Calculated properties

a-InGaZnO (In:Ga:Zn = 2:2:1), Ga atom (bonded to 4 O at 1.82 to 1.89 Å) (the lower in coupling of 2 such), undefected host, quenched structure no. 4 | r2SCAN (remark: such values missed their lab check; a learned potential made the glass) | NQCC C_Q for Ga-71 9.9 MHz | η (EFG) 0.28
vapor-phase NbF4(NCO) splitting into neutral NbF4 and NCO fragments | B2GP-PLYP-D3(BJ)//ωB97X-D3(BJ) (remark: not checked against measurements) | 0 K bond dissociation energy 4.01 eV